Simulation summary

* gaseous SrH2, name: strontium dihydride: ωB97X-D3(BJ) Sr–H distance (center to ligand) 2.180 Å, hydrogen–strontium–hydrogen angle 133 °
* gaseous SrH, name: strontium monohydride: ωB97X-D3(BJ) d(Sr–H) 2.153 Å